{"compound": "Mg6Se5O", "space_group": "P31m", "method": "DFT (PBEsol)", "bulk modulus [GPa]": 55}
{"compound": "cubic GaB3N4", "space_group": "P-43m, No. 215", "method": "PET-OMAD-S (machine-learned potential)", "bulk modulus [GPa]": 307}
{"compound": "Zn6Ta3VO16", "space_group": "Cm", "method": "DFT (PBEsol)", "bulk modulus [GPa]": 115}
{"compound": "CaRhAl4Si2", "space_group": "P4/mmm", "method": "PET-OMat-S (machine-learned potential)", "bulk modulus [GPa]": 88}
{"compound": "orthorhombic molybdenum boride Mo3B4", "space_group": "Immm, No. 71", "method": "PET-OMAD-S (machine-learned potential)", "bulk modulus [GPa]": 286}
{"compound": "tetragonal lanthanum gold zinc silicide LaAu2ZnSi", "space_group": "I-4m2, No. 119", "method": "DFT (PBEsol)", "bulk modulus [GPa]": 113}
{"compound": "monoclinic WRe2S2Se4", "space_group": "Cm, No. 8", "method": "PET-OMat-S+D3(BJ) (machine-learned potential)", "bulk modulus [GPa]": 52}
{"compound": "tetragonal intermetallic TaMoNb4W6", "space_group": "I4/mmm, No. 139", "method": "SG4", "bulk modulus [GPa]": 262}
{"compound": "tetragonal intermetallic V2Ni3", "space_group": "I4/mmm, No. 139", "method": "PET-OMat-S (machine-learned potential)", "bulk modulus [GPa]": 194}
{"compound": "V4I5Br3", "space_group": "Cm", "method": "MACE-MPA-0+D3(BJ) (machine-learned potential)", "remark": "not the ground state", "bulk modulus [GPa]": 18}
{"compound": "tetragonal intermetallic Sc2NiTl", "space_group": "P4/mmm, No. 123", "method": "MACE-MPA-0 (machine-learned potential)", "bulk modulus [GPa]": 76}
{"compound": "rhombohedral Hg7S3SeTe3", "space_group": "R3m, No. 160", "method": "PET-OMat-S (machine-learned potential)", "bulk modulus [GPa]": 39}
{"compound": "tetragonal calcium niobium oxide Ca2NbO4", "space_group": "I4/mmm, No. 139", "method": "hybrid DFT (HSE06)", "bulk modulus [GPa]": 148}
{"compound": "monoclinic ordered Zr0.5Ti0.5MoS4", "space_group": "Cm, No. 8", "method": "HSE06+D3(BJ)", "bulk modulus [GPa]": 59}
{"compound": "hexagonal Ta3C2As", "space_group": "P6_3/mmc, No. 194", "method": "PET-OMat-S (machine-learned potential)", "bulk modulus [GPa]": 237}
{"compound": "tetragonal intermetallic Ta4Cr3", "space_group": "I4/mmm, No. 139", "method": "DFT (PBEsol)", "bulk modulus [GPa]": 230}
{"compound": "Pt2CoAl", "space_group": "P4/mmm", "method": "DFT (PBEsol)", "bulk modulus [GPa]": 225}
{"compound": "AuHg2BSe2S2", "space_group": "Pmn21", "method": "DFT (PBEsol)", "bulk modulus [GPa]": 55}
{"compound": "tetragonal intermetallic InTiPt6", "space_group": "P4/mmm, No. 123", "method": "SevenNet-0 (machine-learned potential)", "bulk modulus [GPa]": 208}
{"compound": "orthorhombic niobium tungsten molybdenum boride NbW2MoB4", "space_group": "Amm2, No. 38", "method": "DFT (PBEsol)", "bulk modulus [GPa]": 330}
{"compound": "orthorhombic GaVO4 (gallium vanadate)", "space_group": "Cmcm, No. 63", "method": "PET-MAD-S 1.6+D3(BJ) (machine-learned potential)", "bulk modulus [GPa]": 111}
{"compound": "hexagonal intermetallic Co4PtNi", "space_group": "P6/mmm, No. 191", "method": "EAM (force field)", "bulk modulus [GPa]": 207}
{"compound": "trigonal ordered Mg0.25Cd0.25Zn0.5Te", "space_group": "P3m1, No. 156", "method": "DFT (PBEsol)", "bulk modulus [GPa]": 43}
{"compound": "triclinic K2TlBiI4Br2", "space_group": "P1, No. 1", "method": "MACE-MPA-0+D3(BJ) (machine-learned potential)", "bulk modulus [GPa]": 15}
{"compound": "Ca2PtAuP2", "space_group": "P-6m2", "method": "DFT (PBEsol)", "bulk modulus [GPa]": 89}
{"compound": "TiCu4", "space_group": "I4/m", "method": "PET-MAD-S 1.6 (machine-learned potential)", "bulk modulus [GPa]": 146}
{"compound": "monoclinic scandium aluminum nitride Sc2AlN3", "space_group": "C2/m, No. 12", "method": "DFT (PBEsol)", "bulk modulus [GPa]": 219}
{"compound": "Au2AgZn", "space_group": "P4/mmm", "method": "MACE-MPA-0 (machine-learned potential)", "bulk modulus [GPa]": 104}
{"compound": "VFe4", "space_group": "I4/mmm", "method": "PET-OMat-S (machine-learned potential)", "bulk modulus [GPa]": 159}
{"compound": "RbAuO2", "space_group": "C2/m", "method": "DFT (PBEsol)", "bulk modulus [GPa]": 48}
{"compound": "cubic lanthanum arsenide La4As", "space_group": "Pm-3m, No. 221", "method": "hybrid DFT (HSE06)", "bulk modulus [GPa]": 40}
{"compound": "RbNa2CuO2", "space_group": "I4/mmm", "method": "AM05", "bulk modulus [GPa]": 41}